Computed values

formula & symmetry & theory & remark & formation energy per atom [eV/atom] \\
\hline
LaZnSi & P-6m2 & HSE06 & - & -0.7 \\
GaB4AsSb4 & Cm & MACE-MPA-0 (machine-learned potential) & - & 0.3 \\
Mo2Ru & I4/mmm, #139 & RPA@r²SCAN & - & 0.2 \\
Hg2BeTe3 & I4/mmm & OFR2 & doubtful: it includes the strain energy of another functional's geometry & 0.0 \\
CoRu2Sb & Fm-3m, #225 & r²SCAN-L & - & 0.1 \\
ScAgMo2O8 & P-3m1, #164 & r2SCAN & - & -2.3 \\
SrCa5Ir2O12 & P1, #1 & r2SCAN & - & -2.3 \\
Mg4In3Cd & P4/mmm, #123 & AM05 & - & -0.1 \\